Simulation summary

Formula & System & Method & Remark & Thermochemical threshold energy at 0 K [eV] \\
\hline
gas-phase ion-pair formation e⁻ + Hnacnac → CH3NC(CH3)CHC(CH3)NH⁺ (rearranged) + CH3⁻ + e⁻ & parent molecule: N,N'-dimethyl-2,4-pentanediimine (enamine) & r2SCAN-D4//ωB97X-D3(BJ) & not checked against measurements & 7.79 \\
the gas-phase dissociative ionization e⁻ + Ru(CO)(N2) → Ru(CO)⁺ + N2 + 2 e⁻ & - & PBE0-D3(BJ)//ωB97X-D3(BJ) & not checked against measurements & 8.55 \\
the gas-phase dissociative ionization e⁻ + MoO2(NEtMe) → MoO2⁺ + NEtMe + 2 e⁻ & - & r2SCAN-D4//ωB97X-D3(BJ) & not checked against measurements & 12.43 \\
polar dissociation of an isolated BCl(OH₂) molecule to BCl⁻ and H₂O⁺ by electron impact & - & r2SCAN-D4//ωB97X-D3(BJ) & not checked against measurements & 12.28 \\
reaction SOF₄(g) + e⁻ → SOF₃⁺(g) + F(g) + 2e⁻ & - & CCSD(T)//ωB97X-D3(BJ) & not checked against measurements & 12.31 \\
gas-phase DEA reaction IrH₂Cl + e⁻ → IrHCl⁻ + H & - & r2SCAN-D4//ωB97X-D3(BJ) & not checked against measurements; includes a large, rough spin-orbit shift & 0.50 \\
gas-phase DEA reaction ReOCl₃ + e⁻ → ReCl₃⁻ + O & - & CCSD(T)//ωB97X-D3(BJ) & not checked against measurements; a large triples correction; a ground state's spin is unsure & 3.75 \\
gas-phase dissociative ionization e⁻ + MoCpBr → MoBr⁺ + Cp + 2 e⁻ & - & B2GP-PLYP-D3(BJ)//ωB97X-D3(BJ) & not checked against measurements & 12.06 \\
process e⁻ + MoO₂Cl(NH₂) → MoO₂Cl + NH₂⁻ (dissociative attachment, gas phase) & - & B2GP-PLYP-D3(BJ)//ωB97X-D3(BJ) & not checked against measurements & 3.38 \\
gas-phase DEA reaction SiHFBr + e⁻ → SiHBr⁻ + F & - & PBE0-D3(BJ)//ωB97X-D3(BJ) & not checked against measurements & 3.68 \\
gas-phase reaction e + Ti(SH)₄ → SH⁺ + Ti(SH)₃ + 2e & - & CCSD(T)//ωB97X-D3(BJ) & not checked against measurements; some of this molecule's thresholds have a large triples correction & 13.59 \\
reaction SO₂Br₂(g) + e⁻ → SOBr₂⁺(g) + O(g) + 2e⁻ & - & ωB97M-V//ωB97X-D3(BJ) & not checked against measurements & 14.17 \\
loss of neutral OH on electron ionization of gas-phase S(OH) to leave S⁺ and 2 free electrons & - & CCSD(T)//ωB97X-D3(BJ) & not checked against measurements & 13.45 \\
gas-phase dissociative ionization e⁻ + GaMe2Ph → GaMePh + CH3⁺ + 2 e⁻ & - & ωB97M-V//ωB97X-D3(BJ) & not checked against measurements & 13.03 \\
gas-phase ion-pair formation e⁻ + HfCp2H → HfCpH⁺ + Cp⁻ + e⁻ & - & ωB97M-V//ωB97X-D3(BJ) & not checked against measurements & 9.31 \\
process SiCl₂BrI(g) + e⁻ → SiCl₂I(g) + Br⁺(g) + 2e⁻ & - & CCSD(T)//ωB97X-D3(BJ) & not checked against measurements & 15.45 \\